According to GGA-PBEsol, AlCu$_{2}$Ba (space group C2/m, #12) has an atomic volume of 22.2 Å³ per atom.
According to HSE, the (110) face of Hf$_{3}$SiC (space group Cmcm, #63) (6.5 Å film) has a work function Φ of 3.47 eV.